We ran DFT-r2SCAN on a sodium-on-aluminum substitution (site 2 of 3) in FeAl6 (space group Cmcm, orthorhombic) (substitution level 1/24) and found that its energy of substitution is 1.48 eV.

When Sb substituting for S (site 2 of 5) in CdZn7S5Se3 (space group P3m1) (1 in 15) is calculated with DFT-r2SCAN, the energy of substitution is 3.01 eV.

When a titanium-on-tin substitution in L12 Pd3Sn (space group Pm-3m, cubic) (substitution level 1/8) is calculated with SCAN (remark: doubtful: it includes the strain energy of another functional's geometry), the energy of substitution is -0.87 eV.

We ran optB88-vdW on a lead-on-indium substitution in LiZrPdIn (space group F-43m, cubic) (substitution level 1/8) (remark: doubtful: it includes the strain energy of another functional's geometry) and found that its energy of substitution is 0.99 eV.

We ran HSE06+D3(BJ) on a phosphorus-on-selenium substitution (site 3 of 7) in Zr2Pt2SSe7 (space group P3m1, trigonal) (substitution level 1/21) and found that its energy of substitution is 1.86 eV.

We ran r2SCAN+rVV10 on a zinc-on-silicon substitution in Nb5Si2P (space group Fmmm, orthorhombic) (substitution level 1/8) and found that its energy of substitution is 1.12 eV.

We ran DFT (LDA) on an yttrium-on-titanium substitution in TiS3 (space group P2_1/m, monoclinic) (substitution level 1/8) (remark: doubtful: it includes the strain energy of another functional's geometry) and found that its energy of substitution is -0.15 eV.

We ran DFT-r2SCAN on Ag substituting for Cu in RuCu2Al6 (space group P-3m1) (1 in 8) and found that its energy of substitution is 0.50 eV.

When a gold-on-silver substitution in Ca2Ag (space group I4/mmm, tetragonal) (substitution level 1/9) is calculated with PET-OMat-S (machine-learned potential), the energy of substitution is -1.06 eV.

We ran SG4 on Al substituting for Si (site 4 of 9) in Ge5Si9C2 (space group Pm) (1 in 18) and found that its energy of substitution is 0.86 eV.

When a sulfur-on-arsenic substitution (site 2 of 5) in InAl5As5Sb (space group Pm, monoclinic) (substitution level 1/20) is calculated with DFT-HSE06, the energy of substitution is 0.51 eV.

When a selenium-on-sulfur substitution (site 1 of 2) in AsS (space group P2_12_12_1, orthorhombic) (substitution level 1/16) is calculated with r2SCAN+rVV10 (remark: doubtful: it includes the strain energy of another functional's geometry), the energy of substitution is 0.20 eV.

We ran SCAN on a bromine-on-selenium substitution (site 1 of 2) in Pb7S2Se3Te2 (space group P-1, triclinic) (substitution level 1/6) (remark: doubtful: it includes the strain energy of another functional's geometry) and found that its energy of substitution is 0.00 eV.

We ran DFT-PBEsol on a cadmium-on-indium substitution (next to 2 Hg and 4 Te) in In2HgTe2 (space group P-1, triclinic) (substitution level 1/12) and found that its energy of substitution is 0.05 eV.

We ran SCAN+rVV10 on an aluminum-on-mercury substitution (site 2 of 2) in MgHg2Zn3Te6 (space group P3m1, trigonal) (substitution level 1/8) (remark: doubtful: it includes the strain energy of another functional's geometry) and found that its energy of substitution is -0.05 eV.

When a nitrogen-on-oxygen substitution in Ba2ScAsO6 (space group Fm-3m, cubic) (substitution level 1/24) is calculated with DFT-PBEsol, the energy of substitution is 5.07 eV.

When Ag substituting for Au (6-fold site) in Au7InSn2Sb2 (space group Fmmm) (1 in 14) is calculated with MS-PBEl (remark: doubtful: it includes the strain energy of another functional's geometry), the energy of substitution is 0.59 eV.

We ran MACE-MPA-0 (machine-learned potential) on a magnesium-on-silver substitution (next to 8 Ag and 4 Ga) in ordered Ag3Ga0.5Al0.5 (space group P4/mmm, tetragonal) (substitution level 1/24) and found that its energy of substitution is -0.54 eV.

We ran DFT-HSE06 on Bi substituting for Ag in Ag2O3 (space group Fdd2) (1 in 12) (remark: doubtful: it includes the strain energy of another functional's geometry) and found that its energy of substitution is -2.49 eV.

We ran rVV10 on a bismuth-on-sulfur substitution (site 4 of 4) in WVS2Se2 (space group P1, triclinic) (substitution level 1/8) and found that its energy of substitution is 2.40 eV.

We ran DFT-PBEsol on a tungsten-on-niobium substitution in Zr2Ti2NbN5 (space group R-3m, rhombohedral) (substitution level 1/4) and found that its energy of substitution is 2.27 eV.

We ran DFT-HSE06 on a molybdenum-on-iron substitution in CaFe6Ge6 (space group P6/mmm, hexagonal) (substitution level 1/18) (remark: doubtful: it includes the strain energy of another functional's geometry) and found that its energy of substitution is -0.75 eV.

When Se substituting for As in In4P2AsSb (space group I-4) (1 in 5) is calculated with DFT-HSE06 (remark: doubtful: it includes the strain energy of another functional's geometry), the energy of substitution is 0.04 eV.

We ran PET-MAD-S 1.6 (machine-learned potential) on a gallium-on-aluminum substitution (4-fold site) in ScNiAl4 (space group P2_1/m, monoclinic) (substitution level 1/16) and found that its energy of substitution is 0.12 eV.